{"compound": "Al2InGaO6", "space_group": "P-6m2", "system": "on the lattice of Sc2InGaO6", "method": "PBEsol", "calculated Eg^dir [eV]": 1.490}
{"compound": "Ta3VO10 (tantalum vanadium oxide)", "space_group": "Pm, no. 6", "method": "PBEsol", "calculated Eg^dir [eV]": 1.596}
{"compound": "GeSe", "system": "2D form", "method": "HSE06@PBE", "calculated Eg^dir [eV]": 1.248}
{"compound": "Pb4SSe2Te", "space_group": "Pm, no. 6", "method": "LDA", "calculated Eg^dir [eV]": 0.150}